According to r2SCAN, the (110) surface of CoAl7 (P2/m) (7.2 Å film) (remark: doubtful: it includes the strain energy of another functional's geometry) has a γ_surf of 0.98 J/m2.

According to PBE, BiSbSTe2 (010) (C2/m, no. 12) (8.4 Å film) has a γ_surf of 0.18 J/m2.

According to r2SCAN, the (0001) surface of Au2Cu (P-3m1) (20.1 Å film) (remark: doubtful: it includes the strain energy of another functional's geometry) has a γ_surf of 0.72 J/m2.

According to PET-MAD-S 1.6 (machine-learned potential), InAl2N2P (11-20) (P3m1, no. 156) (6.9 Å film) has a γ_surf of 0.90 J/m2.